First-principles data

MoSi2 in No. 139, 0.2 at.% excess Mo
functional: PBEsol + transition-state theory with r2SCAN vibrations
remark: the same calculation in r2SCAN missed its lab check on diffusion in compounds; may not be converged with the cell's size; a lower path may exist
diffusion activation energy Q of Si in the c direction at 300 °C (net atomic transport, not tracer): 2.17 eV
lg D of Si parallel to c at 100 °C, mass-transport diffusivity rather than tracer diffusivity, D in cm² s⁻¹: -31.3
lg D of Si parallel to c at 300 °C, mass-transport diffusivity rather than tracer diffusivity, D in cm² s⁻¹: -21.1
lg D of Si parallel to c at 400 °C, mass-transport diffusivity rather than tracer diffusivity, D in cm² s⁻¹: -18.2